adsorbed (CH3)3CN on Mo(110) with preadsorbed O at 9.1 atoms/nm², lateral cell area: 1.75 nm² | rev-vdW-DF2 (remark: this method missed its lab check on clean surfaces; the clean surface's cell may differ in width) | shift in adsorption energy vs. the clean surface (positive if weaker) 0.37 eV
adsorbed H atom on Ir(111) in the presence of preadsorbed ethylcyclopentadienyl (1.2 nm⁻²), lateral cell area: 1.61 nm² | RPBE//rev-vdW-DF2 (remark: the same calculation in rev-vdW-DF2 missed its lab check on clean surfaces; the clean surface's cell may differ in width) | shift in adsorption energy vs. the clean surface (positive if weaker) 0.16 eV
Ru(EtCp)(dmpd) adsorbed on Ru(0001) precovered with 7.5 NH per nm², 1.59 nm² cell, dmpd: 2,4-dimethylpentadienyl | r2SCAN+rVV10//rev-vdW-DF2 (remark: the same calculation in rev-vdW-DF2 missed its lab check on clean surfaces; it binds differently on the clean surface) | shift in adsorption energy vs. the clean surface (positive if weaker) 0.82 eV
BH3* on Rh(111) at an acac precoverage of 1.3 nm⁻², 1.57 nm² cell, acac: acetylacetonate | rev-vdW-DF2 (remark: this method missed its lab check on clean surfaces; the clean surface's cell may differ in width) | shift in adsorption energy vs. the clean surface (positive if weaker) 0.02 eV
Me-amd adsorbed on Al/Ni-terminated NiAl(110) precovered with 4.9 CN per nm², 1.64 nm² cell, Me-amd: N,N'-dimethylacetamidinate | rev-vdW-DF2 (remark: this method missed its lab check on clean surfaces; the clean surface's cell may differ in width) | shift in adsorption energy vs. the clean surface (positive if weaker) -0.40 eV
SiHCl2 on Ni/Si-terminated NiSi(111) with preadsorbed acac (1.9 nm⁻²), 1.54 nm² cell, acac: acetylacetonate | r2SCAN+rVV10//rev-vdW-DF2 (remark: the same calculation in rev-vdW-DF2 missed its lab check on clean surfaces; the clean surface's cell may differ in width) | shift in adsorption energy vs. the clean surface (positive if weaker) 0.14 eV
CoH(PF3)3 adsorbed on the (100) face of CoSi terminated by both cobalt and silicon and already bearing 15.4 silicon adatoms per square nanometer, lateral cell area: 1.56 nm² | r2SCAN+rVV10//rev-vdW-DF2 (remark: the same calculation in rev-vdW-DF2 missed its lab check on clean surfaces; the energy of spin polarization is rev-vdW-DF2's; the layer is metastable; the slab's lower magnetic state isn't used) | shift in adsorption energy vs. the clean surface (positive if weaker) 0.66 eV